r2SCAN, with independent particles predicts that Cd2PbRh [Fm-3m] has an extinction coefficient κ of the film at a wavelength of 193 nm of 2.02 and an index of refraction of the film at 193 nm of 0.66. r2SCAN+rVV10, with independent particles gives La2UTc2 [C2/c] an extinction coefficient κ of the film at a wavelength of 193 nm of 2.37, an index of refraction of the film at 193 nm of 1.28 and a thickness for OD 3 at 193 nm of 46 nm. r2SCAN+rVV10, with independent particles predicts that Ba2InO [Cmcm] has an extinction coefficient κ of the film at a wavelength of 193 nm of 0.96, an index of refraction of the film at 193 nm of 1.13 and a thickness for OD 3 at 193 nm of 114 nm. r2SCAN+rVV10, with independent particles predicts that PSe3Te [P2_1/m] has an extinction coefficient κ of the film at a wavelength of 193 nm of 1.59 and an index of refraction of the film at 193 nm of 1.59. r2SCAN+U with the gap of HSE06, with independent particles gives Co2(SeO3)F2 [Pnma] an extinction coefficient κ of the film at a wavelength of 193 nm of 0.42 and an index of refraction of the film at 193 nm of 2.38. r2SCAN+U with the gap of HSE06, with independent particles predicts that tetragonal MoNiO6Sr2 has an extinction coefficient κ of the film at a wavelength of 193 nm of 0.74 and an index of refraction of the film at 193 nm of 1.18. r2SCAN with the gap of HSE06, with independent particles predicts that O4SnSr2 [Pbam] has an extinction coefficient κ of the film at a wavelength of 193 nm of 0.32 and an index of refraction of the film at 193 nm of 2.22. r2SCAN, with independent particles gives Ga3Mn2 [I4/mmm] an extinction coefficient κ of the film at a wavelength of 193 nm of 2.43 and an index of refraction of the film at 193 nm of 1.20. r2SCAN, with independent particles gives Ti3W13 [R-3m] an extinction coefficient κ of the film at a wavelength of 193 nm of 3.44, an index of refraction of the film at 193 nm of 1.33 and a thickness for OD 3 at 193 nm of 31 nm. r2SCAN+U with the gap of HSE06, with independent particles predicts that Ni3Fe2(SeO3)6·2H2O [P-1] has an extinction coefficient κ of the film at a wavelength of 193 nm of 0.67 and an index of refraction of the film at 193 nm of 2.40. r2SCAN, with independent particles gives Co2Ga3Tm [Cmcm] an extinction coefficient κ of the film at a wavelength of 193 nm of 2.37, an index of refraction of the film at 193 nm of 1.64 and a thickness for OD 3 at 193 nm of 45 nm. r2SCAN, with independent particles predicts that Bi4CuLa2 [P-4m2] has an extinction coefficient κ of the film at a wavelength of 193 nm of 1.77, an index of refraction of the film at 193 nm of 1.31 and a thickness for OD 3 at 193 nm of 62 nm. r2SCAN, with independent particles gives Fe5Ir3 [P4/mmm] an extinction coefficient κ of the film at a wavelength of 193 nm of 1.94, an index of refraction of the film at 193 nm of 1.20 and a thickness for OD 3 at 193 nm of 57 nm. r2SCAN with the gap of HSE06, with independent particles predicts that Ti3GeO8 [C222] has an extinction coefficient κ of the film at a wavelength of 193 nm of 1.14 and an index of refraction of the film at 193 nm of 2.10. r2SCAN, with independent particles predicts that GdIrSi3 [I4mm] has an extinction coefficient κ of the film at a wavelength of 193 nm of 2.29, an index of refraction of the film at 193 nm of 1.85 and a thickness for OD 3 at 193 nm of 46 nm. r2SCAN with the gap of HSE06, with independent particles gives Al2Ga3La3O14Sn [P321] an extinction coefficient κ of the film at a wavelength of 193 nm of 0.19 and an index of refraction of the film at 193 nm of 2.35. r2SCAN with the gap of HSE06, with independent particles gives AlFeLa2O6 [R-3] an extinction coefficient κ of the film at a wavelength of 193 nm of 0.34 and an index of refraction of the film at 193 nm of 2.38. r2SCAN+U with the gap of HSE06, with independent particles predicts that FeGe2LiO6 [C2/c] has an extinction coefficient κ of the film at a wavelength of 193 nm of 0.63 and an index of refraction of the film at 193 nm of 2.03. r2SCAN, with independent particles predicts that C3Hf2OZr2 [R-3m] has an extinction coefficient κ of the film at a wavelength of 193 nm of 1.56, an index of refraction of the film at 193 nm of 2.08 and a thickness for OD 3 at 193 nm of 68 nm. r2SCAN+U with the gap of HSE06, with independent particles predicts that AgFeO7V2 [P-1] has an extinction coefficient κ of the film at a wavelength of 193 nm of 1.24 and an index of refraction of the film at 193 nm of 2.08. r2SCAN+rVV10, with independent particles gives Ga4S [I4/m] an extinction coefficient κ of the film at a wavelength of 193 nm of 2.27 and an index of refraction of the film at 193 nm of 0.56. r2SCAN, with independent particles gives AgDyHg [P6_3/mmc] an extinction coefficient κ of the film at a wavelength of 193 nm of 1.80 and an index of refraction of the film at 193 nm of 1.01. r2SCAN with the gap of HSE06, with independent particles gives ordered Ge0.5Si0.5O2 [I-4] an extinction coefficient κ of the film at a wavelength of 193 nm of 0.00 and an index of refraction of the film at 193 nm of 1.68. r2SCAN, with independent particles predicts that CoRuS4 [P2_1/c] has an extinction coefficient κ of the film at a wavelength of 193 nm of 1.66 and an index of refraction of the film at 193 nm of 2.11. r2SCAN+rVV10, with independent particles predicts that La3Te2S [P-3m1] has an extinction coefficient κ of the film at a wavelength of 193 nm of 1.85 and an index of refraction of the film at 193 nm of 2.01. r2SCAN+rVV10, with independent particles predicts that Mg2CdBi2 [P3m1] has an extinction coefficient κ of the film at a wavelength of 193 nm of 2.05 and an index of refraction of the film at 193 nm of 0.63. r2SCAN with the gap of HSE06, with independent particles predicts that Gd3InO6 [Ia-3] has an extinction coefficient κ of the film at a wavelength of 193 nm of 0.54 and an index of refraction of the film at 193 nm of 2.56. r2SCAN, with independent particles predicts that AuNSr2 [Cmcm] has an extinction coefficient κ of the film at a wavelength of 193 nm of 0.88 and an index of refraction of the film at 193 nm of 1.22. r2SCAN, with independent particles predicts that V4As3 [C2/m] has an extinction coefficient κ of the film at a wavelength of 193 nm of 2.23 and an index of refraction of the film at 193 nm of 1.75. r2SCAN+rVV10, with independent particles gives Bi3La2Sn3 [Pmmm] an extinction coefficient κ of the film at a wavelength of 193 nm of 2.26 and an index of refraction of the film at 193 nm of 0.79. r2SCAN, with independent particles predicts that AgTb5Tl4 [P4/mmm] has an extinction coefficient κ of the film at a wavelength of 193 nm of 2.00, an index of refraction of the film at 193 nm of 0.91 and a thickness for OD 3 at 193 nm of 57 nm. r2SCAN, with independent particles gives Fe7N2Pt [Fm-3m] an extinction coefficient κ of the film at a wavelength of 193 nm of 2.25 and an index of refraction of the film at 193 nm of 1.51.